Calculated properties

PET-OMat-S (machine-learned potential) gives Co2Ni2SiGe (space group P3m1) (remark: without LO-TO splitting) a highest phonon wavenumber at q = 0 (without LO–TO splitting) of 363 cm-1.